Calculated properties

HSE06 run on Cs3RbK2As2 (space group P3m1) finished: volume = 44.1 Å³/atom